amorphous InGaZnO4 of low density (5.53 g/cm³), Ga atom (neighbours O at 1.81, 1.82 and 1.83 Å; nearest metal Ga at 2.64 Å; 2.44 Å from the defect) at an O vacancy holding one H (charge 0; as H on metal; the missing O was bonded to 1 In and 2 Ga; nearest metals Ga at 1.6 Å, In at 2.1 Å, Ga at 2.4 Å, In at 3.5 Å and Zn at 3.5 Å) by r2SCAN meta-GGA (remark: a learned potential made the glass; this form is never the stable one in HSE06) => s-orbital spin population in the atom's PAW sphere 0.022 electrons, p-electron spin moment of the atom within its PAW sphere 0.058 electrons, nd↑ − nd↓ in the atom's PAW sphere 0.022 electrons